| compound | space group | method | CBM effective mass [m_0] |
|---|---|---|---|
| RaNi2(AsO4)2 | R-3 | r2SCAN+U | 0.41 |